Relaxed structures from a DFT study of interstitial N near the interface of SiO2 on Si3N4

They can include metastable forms and reference structures, such as a clean host or a free molecule. Learned potentials proposed many of the starting structures, and made any amorphous part.

A periodic cell (H11N82O75Si97, charge +1), relaxed in r2SCAN:
265
Lattice="11.3 0 0 0 11.3 0 0.0291 0.0511 25.4063" pbc="T T T"
O 6.271 10.139 0.093
Si 6.836 8.617 0.189
O 8.966 5.866 0.318
N 1.763 6.458 0.312
Si 3.181 9.728 0.276
O 10.472 10.571 0.318
N 10.689 7.851 0.396
Si 9.605 2.229 0.669
O 4.965 5.907 0.746
N 4.149 8.356 0.768
O 11.052 2.929 0.929
N 1.642 9.257 0.852
Si 1.124 2 1.037
Si 6.086 4.77 1.026
N 3.746 11.143 1.063
Si 5.484 10.905 1.241
N 8.272 3.07 1.264
Si 3.442 3.818 1.303
Si 9.973 6.588 1.347
N 6.24 1.027 1.596
O 2.519 2.531 1.666
N 5.051 3.492 1.693
N 9.241 0.852 1.84
N 6.579 7.952 1.773
Si 1.494 6.116 1.929
Si 10.595 11.108 1.873
N 11.172 5.495 1.97
Si 7.747 1.575 2.061
N 0.649 0.87 2.213
N 2.691 4.961 2.32
Si 4.988 8.406 2.321
N 7.067 5.249 2.377
Si 1.278 9.169 2.542
Si 5.491 2.147 2.7
Si 8.002 3.872 2.767
N 9.085 7.068 2.819
N 5.186 10.041 2.762
Si 7.328 6.89 2.866
H 10.252 9.027 2.904
N 10.961 9.754 2.855
Si 3.745 11.011 2.85
N 1.443 7.523 3.058
N 7.046 2.533 3.398
Si 10.943 4.602 3.417
H 3.461 7.01 3.403
N 2.377 10.152 3.481
N 4.283 1.251 3.62
N 4.323 7.479 3.623
N 0.849 3.426 3.726
N 9.459 3.834 3.708
Si 0.688 1.7 3.81
Si 2.352 4.242 3.827
H 9.682 1.754 4.054
Si 9.575 6.693 4.439
N 10.469 1.299 4.488
N 6.717 7.291 4.495
N 11.09 6.005 4.614
N 2.35 5.651 4.744
Si 1.276 6.902 4.707
N 1.936 1.126 4.889
N 3.4 3.514 4.967
Si 1.878 10.701 5.03
Si 3.508 1.855 5.091
N 8.418 5.52 5.115
Si 5.139 7.167 5.089
H 7.389 2.448 5.21
Si 9.027 3.987 5.435
N 9.078 7.856 5.607
N 0.317 10.376 5.661
Si 10.297 0.313 5.807
Si 7.677 6.8 5.83
N 8.047 2.701 5.96
Si 3.259 4.955 5.952
N 4.808 5.648 6.011
N 1.779 7.683 6.216
N 8.828 10.836 6.208
H 10.84 4.982 6.343
N 2.969 10.166 6.296
H 5.474 10.681 6.377
N 4.965 8.267 6.468
N 10.181 4.268 6.636
Si 8.915 9.171 6.569
N 4.147 1.555 6.689
Si 3.282 8.518 6.768
Si 4.239 11.155 6.989
N 10.833 0.795 7.339
N 6.938 6.604 7.343
Si 0.617 10.742 7.299
N 2.256 5.137 7.388
Si 5.75 5.291 7.422
N 7.47 9.29 7.546
Si 7.467 2.522 7.555
N 6.059 3.574 7.659
Si 1.828 6.755 7.741
Si 7.934 10.968 7.744
Si 6.205 8.171 7.782
N 10.098 8.784 7.847
N 6.778 0.927 7.933
Si 4.679 2.561 8.103
N 11.192 9.321 8.126
Si 10.266 3.789 8.24
N 1.731 0.275 8.259
N 0.587 3.143 8.311
N 3.138 7.703 8.307
Si 0.554 1.49 8.503
N 8.954 2.688 8.493
Si 1.961 4.047 8.674
N 4.258 10.868 8.714
N 4.873 5.571 8.847
N 3.283 3.095 8.916
N 0.685 6.924 9.04
N 8.89 11.144 9.162
Si 5.687 0.405 9.26
N 5.582 8.181 9.438
Si 4.271 7.041 9.453
Si 0.619 8.544 9.535
Si 2.699 11.017 9.543
Si 9.414 1.456 9.609
N 10.24 4.849 9.59
H 5.248 5.01 9.604
N 5.122 1.887 9.741
N 11.094 1.234 10.029
H 9.323 5.072 9.955
N 1.944 9.554 10.062
N 1.71 4.772 10.227
Si 0.262 5.694 10.267
N 6.491 10.652 10.291
Si 3.606 2.337 10.468
N 2.455 1.039 10.749
Si 8.077 11.156 10.683
Si 5.869 9.152 10.843
N 8.446 1.558 10.99
N 3.845 6.521 11.047
H 8.914 7.177 10.985
N 11.08 8.734 10.99
Si 2.943 5.028 11.397
Si 0.676 0.898 11.452
Si 1.311 9.28 11.647
N 3.718 3.508 11.752
Si 10.063 7.599 11.798
N 11.208 6.268 11.878
O 7.059 8.744 11.911
N 4.489 9.195 11.939
N 8.734 10.74 12.233
Si 3.817 7.644 12.364
N 1.002 10.747 12.385
Si 9.101 1.163 12.51
N 2.105 8.026 12.53
N 10.794 1.623 12.639
O 2.259 5.421 12.828
O 5.671 4.747 12.943
Si 1.185 6.62 13.003
Si 7.453 9.931 13.008
N 6.115 11.072 13.042
Si 4.585 3.559 13.295
N 9.67 8.201 13.345
Si 4.635 10.264 13.352
O 5.453 2.253 13.62
H 10.218 9.03 13.559
O 3.301 11.168 13.607
O 8.079 1.622 13.702
N 4.721 7.051 13.769
Si 6.083 5.968 13.925
O 7.528 6.759 13.881
Si 1.738 10.81 13.922
Si 6.54 1.143 13.987
Si 0.131 1.938 14.179
O 1.269 3.077 14.175
Si 8.461 7.952 14.537
O 0.835 6.893 14.567
O 0.893 0.603 14.714
O 3.655 3.766 14.651
N 7.596 9.441 14.654
O 1.537 9.46 14.751
N 4.877 9.544 14.917
O 10.296 2.304 15.242
O 6.269 5.167 15.331
Si 4.553 7.913 15.263
Si 2.292 3.296 15.437
O 6.418 0.522 15.494
Si 1.553 8.031 15.501
Si 6.315 10.181 15.656
O 3.078 7.618 15.832
O 9.147 7.771 15.982
O 2.462 1.877 16.26
O 5.671 7.399 16.343
O 1.54 4.356 16.46
Si 6.368 5.968 16.731
Si 10.257 2.038 16.835
O 10.523 5.782 16.82
O 0.838 8.23 16.92
O 8.757 1.578 17.138
Si 9.333 6.784 17.249
O 0.092 0.987 17.275
O 6.179 9.941 17.259
Si 1.698 0.909 17.385
Si 0.237 4.676 17.424
O 7.855 6.099 17.36
O 1.97 10.584 17.489
O 10.605 3.381 17.632
O 5.482 5.128 17.743
Si 1.219 9.27 18.122
O 4.686 2.784 18.355
Si 7.976 1.787 18.529
O 7.282 3.251 18.588
Si 5.836 10.766 18.622
O 4.379 0.156 18.749
O 6.837 0.7 18.69
O 2.264 1.58 18.749
Si 5.802 3.9 18.73
O 9.704 7.499 18.666
O 11.088 9.726 18.736
O 0.641 5.155 18.898
Si 3.836 1.641 19.129
O 2.087 8.416 19.218
Si 9.984 8.847 19.54
O 9.063 1.475 19.675
O 8.556 9.565 19.757
O 6.027 9.835 19.939
O 5.721 4.597 20.177
O 3.816 6.54 20.186
Si 0.749 4.98 20.502
Si 2.503 7.465 20.483
O 3.943 2.11 20.671
O 1.839 3.802 20.717
Si 7.372 9.834 20.846
O 1.316 6.442 20.967
O 10.607 8.737 21.046
Si 4.816 5.596 21.067
Si 8.966 0.982 21.213
O 10.653 4.54 21.265
Si 3.132 3.231 21.505
O 7.667 11.318 21.48
O 10.241 0.065 21.586
O 2.903 8.45 21.718
O 5.769 6.536 21.945
O 8.939 2.405 21.991
O 3.978 4.537 21.974
O 7.278 8.702 22.002
Si 10.835 9.961 22.115
O 1.115 10.266 22.341
Si 10.03 3.534 22.419
O 2.649 2.437 22.805
Si 6.794 7.389 22.839
Si 2.18 9.207 22.935
O 11.26 2.644 22.96
O 8.065 6.458 23.241
O 10.117 9.471 23.476
Si 1.377 2.905 23.649
O 9.316 4.297 23.665
O 1.408 4.59 23.721
O 1.258 8.146 23.76
O 3.637 6.528 23.966
O 3.198 9.841 24.039
Si 8.299 5.325 24.385
N 6.08 7.771 24.352
Si 2.501 5.484 24.54
H 9.519 1.771 24.712
O 1.465 1.851 24.887
O 6.885 4.726 24.97
Si 4.669 7.152 25.087
Si 9.931 9.259 25.057
O 3.312 4.222 25.163
Si 1.045 7.978 25.345
O 8.413 8.871 25.324

A periodic cell (H11N82O75Si97, charge +2, net moment 1 μB), relaxed in r2SCAN:
265
Lattice="11.3 0 0 0 11.3 0 0.0291 0.0511 25.4063" pbc="T T T"
O 6.277 10.122 0.102
Si 6.844 8.602 0.191
O 8.96 5.856 0.331
N 1.773 6.454 0.307
Si 3.183 9.718 0.273
O 10.479 10.561 0.313
N 10.694 7.844 0.399
Si 9.614 2.207 0.65
O 4.965 5.904 0.755
N 4.154 8.345 0.771
O 11.046 2.924 0.937
N 1.645 9.25 0.852
Si 1.122 1.998 1.037
Si 6.077 4.756 1.012
N 3.748 11.128 1.072
N 8.268 3.036 1.231
Si 5.48 10.881 1.245
Si 3.443 3.81 1.299
Si 9.985 6.577 1.336
N 6.234 1.005 1.597
O 2.51 2.533 1.68
N 5.052 3.478 1.691
N 6.589 7.94 1.788
N 9.249 0.836 1.852
Si 1.511 6.12 1.922
Si 10.606 11.091 1.861
Si 7.745 1.546 2.041
N 11.186 5.496 1.965
N 0.643 0.87 2.219
N 2.706 4.962 2.323
Si 4.987 8.387 2.321
N 7.072 5.224 2.367
Si 1.286 9.164 2.54
Si 5.491 2.131 2.695
Si 8.001 3.841 2.719
Si 7.343 6.859 2.847
N 9.093 7.032 2.841
N 5.182 10.018 2.774
H 10.258 9.018 2.88
N 10.965 9.748 2.859
Si 3.746 10.997 2.856
N 1.453 7.521 3.051
N 7.058 2.515 3.383
Si 10.951 4.614 3.405
H 3.625 6.795 3.359
N 2.374 10.15 3.487
N 4.285 1.24 3.625
N 4.35 7.443 3.632
N 0.844 3.435 3.735
N 9.442 3.871 3.682
Si 0.683 1.705 3.809
Si 2.357 4.239 3.824
H 9.672 1.498 3.885
N 10.456 1.341 4.503
Si 9.62 6.724 4.455
N 6.764 7.146 4.519
N 11.118 6.01 4.622
N 2.372 5.649 4.74
Si 1.315 6.912 4.695
N 1.927 1.13 4.893
N 3.4 3.507 4.967
Si 1.876 10.702 5.032
Si 3.507 1.848 5.09
Si 5.157 7.117 5.104
H 7.374 2.399 5.202
N 8.533 5.505 5.275
Si 9.041 3.884 5.385
N 9.082 7.868 5.619
N 0.315 10.376 5.668
Si 10.299 0.319 5.803
Si 7.715 6.802 5.898
N 8.023 2.671 5.954
Si 3.26 4.943 5.956
N 4.813 5.629 6.032
N 1.798 7.692 6.202
N 8.825 10.851 6.206
H 10.897 4.908 6.265
N 2.977 10.173 6.294
N 4.991 8.257 6.447
H 5.477 10.676 6.398
N 10.204 4.235 6.595
Si 8.922 9.194 6.578
N 4.149 1.557 6.689
Si 3.3 8.524 6.75
Si 4.239 11.161 6.998
N 10.835 0.819 7.325
Si 0.617 10.761 7.302
N 2.251 5.148 7.381
N 6.941 6.605 7.381
Si 5.746 5.288 7.452
Si 7.446 2.521 7.561
N 7.477 9.298 7.551
N 6.053 3.575 7.666
Si 1.838 6.774 7.731
Si 6.209 8.182 7.8
N 10.104 8.799 7.848
Si 7.931 10.981 7.753
N 6.771 0.933 7.938
Si 4.662 2.563 8.106
N 11.191 9.34 8.132
N 1.728 0.3 8.258
N 0.556 3.182 8.28
Si 10.238 3.818 8.258
N 3.158 7.712 8.29
Si 0.546 1.513 8.493
N 8.94 2.714 8.488
Si 1.954 4.072 8.673
N 4.251 10.878 8.721
N 3.257 3.095 8.908
N 4.866 5.573 8.866
N 0.697 6.944 9.029
N 8.894 11.166 9.162
Si 5.677 0.415 9.271
N 5.581 8.193 9.443
Si 4.27 7.052 9.463
Si 0.622 8.56 9.538
Si 2.691 11.034 9.55
Si 9.408 1.479 9.614
N 10.214 4.912 9.562
H 5.234 5.015 9.631
N 5.106 1.9 9.739
N 11.095 1.285 10.021
H 9.309 5.092 9.976
N 1.943 9.568 10.058
N 1.691 4.78 10.223
Si 0.258 5.727 10.262
N 6.493 10.661 10.285
Si 3.593 2.351 10.475
N 2.444 1.055 10.749
Si 8.075 11.173 10.69
Si 5.866 9.166 10.855
N 8.441 1.578 10.99
N 3.827 6.535 11.047
H 8.905 7.201 10.976
N 11.075 8.75 10.984
Si 2.929 5.04 11.402
Si 0.668 0.92 11.459
Si 1.305 9.296 11.649
N 3.706 3.524 11.748
Si 10.05 7.621 11.797
N 11.197 6.287 11.868
O 7.062 8.761 11.911
N 4.484 9.207 11.938
N 8.73 10.761 12.235
Si 3.809 7.658 12.37
N 0.994 10.764 12.379
Si 9.093 1.183 12.517
N 2.095 8.039 12.525
N 10.787 1.645 12.636
O 2.238 5.431 12.825
O 5.659 4.762 12.937
Si 1.171 6.636 13.005
Si 7.451 9.946 13.016
N 6.111 11.085 13.038
Si 4.577 3.573 13.3
N 9.66 8.217 13.342
Si 4.631 10.277 13.357
O 5.442 2.262 13.609
H 10.221 9.033 13.572
O 3.293 11.177 13.601
O 8.067 1.641 13.701
N 4.71 7.062 13.767
Si 6.075 5.98 13.925
O 7.517 6.774 13.874
Si 1.73 10.823 13.923
Si 6.529 1.157 13.989
Si 0.123 1.954 14.184
O 1.262 3.089 14.176
Si 8.453 7.961 14.54
O 3.646 3.779 14.65
O 0.819 6.909 14.564
O 0.88 0.614 14.708
O 1.524 9.469 14.742
N 7.592 9.453 14.658
N 4.873 9.554 14.918
O 10.283 2.311 15.241
O 6.261 5.176 15.326
Si 4.545 7.924 15.267
Si 2.285 3.304 15.443
O 6.408 0.533 15.492
Si 1.541 8.044 15.503
Si 6.31 10.192 15.663
O 3.066 7.63 15.826
O 9.146 7.775 15.977
O 2.457 1.88 16.255
O 5.663 7.405 16.34
O 1.533 4.361 16.465
Si 6.362 5.973 16.731
Si 10.249 2.042 16.837
O 10.521 5.789 16.822
O 0.827 8.242 16.92
O 8.752 1.574 17.142
Si 9.329 6.789 17.248
O 0.089 0.994 17.27
O 6.175 9.947 17.262
Si 1.694 0.915 17.386
Si 0.229 4.679 17.428
O 7.849 6.107 17.355
O 1.966 10.59 17.488
O 10.595 3.386 17.632
O 5.478 5.13 17.741
Si 1.214 9.278 18.125
O 4.683 2.785 18.352
Si 7.971 1.789 18.533
O 7.279 3.253 18.586
Si 5.831 10.768 18.629
O 6.832 0.701 18.7
O 2.261 1.587 18.747
Si 5.799 3.901 18.727
O 9.699 7.506 18.663
O 11.084 9.735 18.74
O 4.372 0.157 18.752
O 0.634 5.154 18.904
Si 3.833 1.643 19.127
O 2.081 8.418 19.217
Si 9.981 8.852 19.539
O 9.057 1.479 19.682
O 8.554 9.568 19.764
O 6.022 9.834 19.944
O 5.716 4.596 20.176
O 3.816 6.545 20.188
Si 0.746 4.98 20.506
Si 2.5 7.465 20.479
O 3.942 2.112 20.669
O 1.831 3.799 20.728
Si 7.367 9.835 20.849
O 1.317 6.442 20.971
O 10.608 8.739 21.045
Si 4.814 5.594 21.065
Si 8.958 0.982 21.216
O 10.651 4.541 21.278
Si 3.131 3.23 21.503
O 7.66 11.317 21.488
O 10.235 0.067 21.596
O 2.901 8.453 21.716
O 8.933 2.403 22.002
O 3.973 4.538 21.977
O 5.77 6.527 21.953
O 7.276 8.701 22.009
Si 10.831 9.962 22.11
Si 10.03 3.528 22.42
O 1.108 10.27 22.354
O 2.654 2.434 22.808
Si 6.799 7.383 22.834
Si 2.178 9.208 22.93
O 11.256 2.634 22.968
O 8.073 6.456 23.246
O 10.11 9.46 23.473
Si 1.378 2.896 23.643
O 9.323 4.285 23.682
O 1.406 4.581 23.729
O 1.259 8.143 23.759
O 3.643 6.52 23.964
O 3.2 9.831 24.042
Si 8.302 5.318 24.382
N 6.091 7.756 24.36
Si 2.506 5.475 24.53
H 9.545 1.723 24.704
O 1.467 1.849 24.892
O 6.885 4.719 24.967
Si 9.934 9.249 25.048
Si 4.673 7.143 25.082
O 3.319 4.217 25.163
Si 1.051 7.972 25.34
O 8.423 8.861 25.35

A periodic cell (H11N82O75Si97, charge +3), relaxed in r2SCAN:
265
Lattice="11.3 0 0 0 11.3 0 0.0291 0.0511 25.4063" pbc="T T T"
O 6.254 10.13 0.083
Si 6.849 8.621 0.183
Si 3.177 9.729 0.25
O 8.95 5.874 0.328
N 1.773 6.456 0.302
O 10.509 10.572 0.312
N 10.695 7.855 0.394
Si 9.612 2.223 0.639
O 4.971 5.921 0.762
N 4.143 8.351 0.752
O 11.046 2.934 0.935
N 1.657 9.245 0.855
Si 1.12 2.009 1.031
Si 6.08 4.764 1.013
N 3.744 11.137 1.067
N 8.271 3.053 1.239
Si 5.481 10.908 1.226
Si 3.443 3.817 1.297
Si 9.977 6.591 1.333
N 6.237 1.019 1.598
O 2.516 2.535 1.672
N 5.052 3.49 1.694
N 9.247 0.843 1.833
N 6.577 7.963 1.787
Si 1.504 6.121 1.916
Si 10.609 11.108 1.861
Si 7.752 1.563 2.043
N 11.178 5.507 1.964
N 0.649 0.88 2.217
N 2.701 4.967 2.32
Si 4.971 8.391 2.309
N 7.067 5.237 2.37
Si 1.284 9.169 2.544
Si 5.495 2.149 2.699
Si 8.004 3.857 2.731
N 5.159 10.033 2.74
Si 7.338 6.87 2.849
N 9.085 7.055 2.831
H 10.257 9.032 2.889
N 10.968 9.757 2.854
Si 3.731 11.029 2.858
N 1.455 7.527 3.051
N 7.058 2.526 3.385
Si 10.946 4.619 3.405
H 3.555 6.868 3.367
N 2.373 10.163 3.486
N 4.285 1.253 3.623
N 4.33 7.461 3.622
N 0.845 3.442 3.73
N 9.446 3.869 3.69
Si 0.683 1.714 3.804
Si 2.354 4.248 3.822
H 9.663 1.609 3.943
Si 9.602 6.72 4.45
N 10.46 1.332 4.492
N 6.737 7.194 4.508
N 11.107 6.018 4.615
N 2.364 5.658 4.742
Si 1.296 6.914 4.695
N 1.929 1.139 4.89
N 3.399 3.517 4.969
Si 1.87 10.714 5.034
Si 3.505 1.858 5.093
Si 5.141 7.121 5.088
H 7.378 2.43 5.206
N 8.499 5.525 5.226
Si 9.039 3.931 5.404
N 9.067 7.884 5.6
N 0.312 10.386 5.669
Si 10.293 0.332 5.803
Si 7.703 6.81 5.874
N 8.032 2.692 5.957
Si 3.25 4.949 5.956
N 4.804 5.642 6.027
N 1.785 7.698 6.206
N 8.824 10.858 6.21
H 10.908 4.901 6.285
N 2.982 10.18 6.284
H 5.477 10.663 6.4
N 4.969 8.242 6.457
N 10.221 4.219 6.599
Si 8.915 9.198 6.568
N 4.153 1.559 6.687
Si 3.275 8.538 6.75
Si 4.241 11.164 6.998
N 10.829 0.829 7.329
Si 0.6 10.764 7.306
N 2.249 5.153 7.385
Si 5.751 5.294 7.446
N 6.937 6.613 7.366
N 7.469 9.306 7.546
Si 7.454 2.531 7.558
N 6.053 3.582 7.66
Si 1.826 6.776 7.732
Si 6.22 8.181 7.809
N 10.092 8.797 7.846
Si 7.932 10.988 7.753
N 6.772 0.939 7.938
Si 4.67 2.567 8.107
N 11.175 9.344 8.134
Si 10.244 3.819 8.249
N 1.725 0.294 8.254
N 0.566 3.18 8.307
N 3.153 7.717 8.292
Si 0.549 1.512 8.497
N 8.941 2.719 8.495
Si 1.96 4.076 8.682
N 4.252 10.881 8.719
N 3.267 3.104 8.911
N 4.866 5.581 8.857
N 0.694 6.95 9.032
N 8.891 11.171 9.166
Si 5.68 0.418 9.271
N 5.582 8.195 9.444
Si 4.273 7.053 9.467
Si 0.611 8.567 9.54
Si 2.692 11.037 9.545
Si 9.407 1.485 9.618
N 10.22 4.912 9.561
H 5.222 5.011 9.617
N 5.112 1.903 9.74
N 11.095 1.278 10.023
H 9.313 5.09 9.971
N 1.943 9.566 10.054
N 1.698 4.791 10.228
Si 0.257 5.727 10.266
N 6.492 10.665 10.29
Si 3.599 2.355 10.476
N 2.447 1.058 10.745
Si 8.075 11.177 10.694
Si 5.869 9.169 10.854
N 8.443 1.579 10.996
N 3.833 6.536 11.049
H 8.903 7.21 10.987
N 11.079 8.753 10.995
Si 2.933 5.04 11.408
Si 0.671 0.925 11.462
Si 1.315 9.296 11.651
N 3.708 3.524 11.752
Si 10.05 7.624 11.806
N 11.199 6.292 11.871
O 7.06 8.758 11.913
N 4.484 9.208 11.936
N 8.729 10.76 12.241
Si 3.81 7.659 12.37
N 1.012 10.769 12.376
Si 9.098 1.186 12.522
N 2.1 8.039 12.527
N 10.791 1.645 12.637
O 2.248 5.437 12.832
O 5.655 4.763 12.942
Si 1.175 6.636 13.01
Si 7.451 9.942 13.015
N 6.112 11.083 13.041
Si 4.575 3.572 13.307
Si 4.63 10.279 13.347
N 9.659 8.222 13.354
O 5.441 2.259 13.607
H 10.244 9.014 13.606
O 3.294 11.167 13.624
O 8.069 1.64 13.705
N 4.721 7.069 13.769
Si 6.085 5.973 13.93
O 7.52 6.775 13.87
Si 1.724 10.823 13.934
Si 6.531 1.161 13.99
Si 0.123 1.961 14.189
O 1.268 3.09 14.175
O 0.816 6.909 14.566
Si 8.455 7.952 14.55
O 0.873 0.614 14.709
O 3.647 3.779 14.656
N 7.576 9.441 14.66
O 1.508 9.465 14.739
N 4.889 9.542 14.908
O 10.281 2.32 15.24
O 6.271 5.177 15.331
Si 4.544 7.91 15.278
Si 2.284 3.304 15.45
O 6.406 0.532 15.492
Si 1.53 8.045 15.509
Si 6.315 10.198 15.678
O 3.062 7.64 15.823
O 9.141 7.778 15.987
O 2.452 1.879 16.257
O 5.665 7.401 16.345
O 1.533 4.365 16.465
Si 6.365 5.968 16.741
Si 10.244 2.048 16.838
O 10.522 5.794 16.823
O 0.822 8.243 16.926
O 8.745 1.582 17.137
O 0.081 0.996 17.266
Si 9.331 6.788 17.26
O 6.156 9.946 17.267
Si 1.686 0.918 17.391
Si 0.229 4.682 17.432
O 7.851 6.107 17.363
O 1.961 10.593 17.484
O 10.594 3.39 17.634
O 5.47 5.13 17.742
Si 1.209 9.284 18.129
O 4.673 2.788 18.35
Si 7.964 1.793 18.529
O 7.27 3.256 18.582
Si 5.819 10.775 18.637
O 6.827 0.701 18.689
Si 5.79 3.9 18.729
O 9.698 7.509 18.671
O 11.079 9.741 18.742
O 4.362 0.161 18.755
O 2.25 1.591 18.751
O 0.635 5.161 18.906
Si 3.823 1.648 19.129
O 2.08 8.423 19.216
Si 9.975 8.859 19.542
O 9.05 1.485 19.678
O 8.547 9.574 19.762
O 6.013 9.839 19.949
O 5.71 4.598 20.177
O 3.815 6.549 20.188
Si 0.744 4.988 20.508
Si 2.499 7.47 20.477
O 3.939 2.118 20.67
O 1.827 3.805 20.733
Si 7.362 9.847 20.848
O 1.316 6.449 20.974
O 10.599 8.748 21.049
Si 4.808 5.597 21.065
Si 8.949 0.994 21.213
O 10.648 4.551 21.279
Si 3.129 3.235 21.504
O 7.653 11.328 21.487
O 10.226 0.08 21.596
O 2.902 8.463 21.711
O 8.924 2.416 21.998
O 3.968 4.545 21.981
O 5.765 6.532 21.955
O 7.273 8.713 22.011
Si 10.823 9.976 22.107
O 1.101 10.282 22.348
Si 10.024 3.536 22.416
O 2.652 2.435 22.808
Si 6.799 7.39 22.821
Si 2.173 9.223 22.915
O 11.248 2.638 22.966
O 8.069 6.468 23.249
O 10.105 9.473 23.474
Si 1.371 2.894 23.636
O 9.322 4.294 23.683
O 1.403 4.579 23.733
O 1.264 8.157 23.755
O 3.644 6.522 23.958
O 3.195 9.855 24.028
Si 8.3 5.325 24.379
N 6.097 7.761 24.362
Si 2.506 5.473 24.522
H 9.537 1.746 24.692
O 1.463 1.848 24.889
O 6.882 4.728 24.968
Si 9.941 9.268 25.048
Si 4.675 7.136 25.07
O 3.331 4.227 25.162
Si 1.048 7.968 25.329
O 8.427 8.901 25.376
